ωB97M-V/SMD//B3LYP-D4 with no outer waters run on [Bi(C2H7NO)(OH)(H2O)3]²⁺ dissolved in water, pentagonal pyramidal, singlet, ligand bound by 1 alcohol OH and 1 amine N, protonated at coordinated alcohol O; ligand, in any protonation state: ethanolamine finished: Wiberg bond order from Bi to the ligand's amine N = 0.41, Wiberg bond order from Bi to the ligand's alcohol OH = 0.23, Wiberg bond order from Bi to hydroxide = 0.73, lowest Wiberg bond order from Bi to water = 0.18, highest Wiberg bond order from Bi to water = 0.23